[DFT-PBEsol] MgS4SeZn4 (R3m): ΔEf = -0.9 eV atom⁻¹
[DFT-r2SCAN] NaLiSe (F-43m): ΔEf = -1.3 eV atom⁻¹
[DFT-PBEsol] Cl6CsIrRb2 (I4/m): ΔEf = -1.4 eV atom⁻¹
[DFT-PBEsol] Y6Sb3AsSe2 (C2): ΔEf = -1.5 eV atom⁻¹